rev-vdW-DF2 run on Rh(CF3C(O)CC(CF3)O) adsorbed on Rh(100) (remark: a bond is so stretched that an adsorbate may be little more than its pieces; a ligand is bound by another atom than usual) finished: shortest Rh-Rh bond length at the adsorbate/surface interface = 2.46 Å, shortest interfacial O–Rh bond, adsorbate O to surface Rh = 2.07 Å, shortest interfacial C–Rh bond, adsorbate C to surface Rh = 2.00 Å, O–C bond distance in the adsorbate = 1.35 Å, max. C-C bond length (adsorbate) = 1.53 Å, r_max(C–F), adsorbate-internal bonds = 1.39 Å